formula; space group; case; functional; result
Zr3PdPt2InAl2; Amm2; -; DFT (r2SCAN); "C44 74.7 GPa; C55 87.8 GPa; C66 90.6 GPa"
HfVB4; Immm; -; DFT (r2SCAN); average interband ε₂ between 800 and 2500 nm 27
Ag4Sn; I4/m; -; DFT (r2SCAN); "interband part of Im ε(ω) at a photon energy of 3 eV 6.9; interband part of Im ε(ω) at a photon energy of 5 eV 3.6"
Li8CrS6; P63cm; -; DFT (r2SCAN); "energy above hull (E_hull) 75 meV/atom; cohesive energy Ec 3.58 eV per atom; crystal density 1.86 g/cm^3"
SrRhCuSb2; P4/nmm; -; DFT (r2SCAN); "CIE 1976 lightness 72; a* value 7; CIELAB b* (+ yellow, − blue) 1; chroma in the CIE L*a*b* colour space 7"
Mg2Pt4AlSi3; P-4m2; -; DFT (r2SCAN); "ωp 4.70 eV; Fermi velocity vF (rms) 5.55 ×10⁵ m/s; electrical resistivity times electron MFP 13.4 ×10⁻¹⁶ Ω m²; ħω_p,min 4.34 eV; ħω_p (max) 4.86 eV; ρλ along the most favorable axis 12.6 ×10⁻¹⁶ Ω m²"
LaNi2P2; I4/mmm; -; DFT (r2SCAN); "real part of the dielectric function at 633 nm 0.34; Im(ε) at 633 nm 9.0"
Ti6SiSb2; P-62m; Mössbauer hyperfine parameters of 121Sb; DFT (r2SCAN); "antimony isomer shift referenced to InSb 2.25 mm/s; quadrupole coupling eQV_zz at the Sb site -1.87 mm/s; electric field gradient Vzz at Sb 4.27 ×10²¹ V/m²; asymmetry parameter of the electric field gradient at Sb 0.00"
HfPtAuZn; F-43m; -; DFT (r2SCAN); "C11 184 GPa; C12 165 GPa; C44 22.2 GPa"
PuAuBi2; P4/nmm; -; r2SCAN+rVV10; abs(m_spin) on Pu (SOC) 4.96 μB
CdIn4P4Se; R3m; -; r2SCAN+rVV10; "density of states effective mass for electrons 0.080 m_e; 300 K effective density of conduction-band states NC 5.7e+17 cm^-3; energy difference between the first and second conduction bands 0.62 eV; hole effective mass 0.70 m_e; mh* (DOS) 1.4 m_e; effective density of states for holes at T = 300 K 4.1e+19 cm^-3"
RbSrScF6; Imma; -; r2SCAN shifted to the HSE06 gap; "refractive index along the a axis at 589 nm 1.42; b-axis refractive index at 589 nm 1.45; real part of the refractive index for E ∥ c at 589 nm 1.45"
ScRu2Ga; Fm-3m; -; DFT (r2SCAN); "450 nm reflectance 29 %; 550 nm reflectance 36 %; 633 nm reflectance 35 %; 650 nm reflectance 46 %"
Eu2SBr2; R-3m; -; r2SCAN+rVV10; theoretical min. direct gap 0.28 eV
RhPt3Sn; Cmcm; -; DFT (r2SCAN); site-projected magnetic moment of Rh 0.38 μB
Sr3La3Au4; Amm2; -; DFT (r2SCAN); "C_abs/V of a small sphere in water (400–700 nm) 40 μm²/μm³; C_abs/V of a small sphere in water (700–1350 nm) 6.0 μm²/μm³"